First-principles data

With PET-OMat-S (machine-learned potential), we obtain for GaZn2AuBa in I4mm, No. 107 a single-crystal elastic constant C44 of 20.18 GPa, a Poisson's ratio (Voigt–Reuss–Hill average) of 0.367, a polycrystalline P-wave velocity of 2.938 km/s, a polycrystalline shear wave velocity of 1.347 km/s and a θD from the mean sound velocity of 158.6 K.